Calculated properties

DFT (PBE) gives Cd3In2SiO8 [Cm] (+1% biaxial strain in the (100) plane) a longest In bond length in the first coordination shell of 2.504 Å and a strain along the (100) plane normal of -0.880 %. DFT (PBEsol) gives In2Sc2YN5 [Imm2] ((001) biaxial strain, ε = +0.8%) a longest In bond length in the first coordination shell of 2.391 Å and a strain along the (001) plane normal of -0.468 %. DFT (PBE) gives Cu7InO4 [P2/m] (uniaxial [001] strain of +1.5%) a longest In bond length in the first coordination shell of 2.499 Å and a mean ε_trans of -0.754 %. DFT (PBEsol) predicts that InNaI2O6 [Pc] ((001) biaxial strain, ε = +1.5%) has a longest In bond length in the first coordination shell of 2.212 Å and a strain along the (001) plane normal of -1.371 %. PBE+D3(BJ) gives InB3N3As [Pmm2] (external pressure of 0.5 GPa) a longest In bond length in the first coordination shell of 2.214 Å and a volumetric change of -3.449 %. DFT (PBEsol) gives ordered InTe0.6S0.4 [I4/mmm] (uniaxial [100] strain of -4.5%) (remark: doubtful: the result may have an error that comes from the set-up or the analysis) a longest In bond length in the first coordination shell of 3.014 Å. DFT (PBEsol) gives ordered In0.5Al1.5O3 [Cm] ((001) biaxial strain, ε = -1.6%) a longest In bond length in the first coordination shell of 2.105 Å and a strain along the (001) plane normal of 1.506 %. DFT (PBE) gives In6Se7 [P21/m] (-1% uniaxial strain along [100]) a longest In bond length in the first coordination shell of 3.560 Å and a mean ε_trans of 0.337 %. DFT (PBE) predicts that GaInPAs [Cm] ((001) biaxial strain, ε = -3%) has a longest In bond length in the first coordination shell of 2.659 Å and a strain along the (001) plane normal of 2.377 %. DFT (PBE) gives InCu3Sr2O7 [Pmmm] a longest In bond length in the first coordination shell of 2.361 Å. DFT (PBEsol) gives thortveitite-type indium germanate (uniaxial [010] strain of -2%) a longest In bond length in the first coordination shell of 2.223 Å and a mean ε_trans of 0.668 %. DFT (PBEsol) predicts that Al3InCd2O8 [Cm] ((001) biaxial strain, ε = +4.5%) has a longest In bond length in the first coordination shell of 2.266 Å and a strain along the (001) plane normal of -4.613 %. r²SCAN+D3(BJ) gives In8TeSSe6 [Cm] (+0.8% biaxial strain in the (100) plane) a longest In bond length in the first coordination shell of 2.807 Å. r²SCAN+D3(BJ) gives InI3 [P21/c] (-1.5% biaxial strain in the (001) plane) a longest In bond length in the first coordination shell of 2.860 Å and a strain along the (001) plane normal of 1.495 %. DFT (PBEsol) gives InKOSe [Pmm2] (uniaxial [100] strain of -1.2%) a longest In bond length in the first coordination shell of 2.118 Å and a mean ε_trans of 0.256 %. DFT (PBE) gives ordered InP0.5As0.5 [Pmn21] (uniaxial [100] strain of -1%) a longest In bond length in the first coordination shell of 2.668 Å and a mean ε_trans of 0.266 %.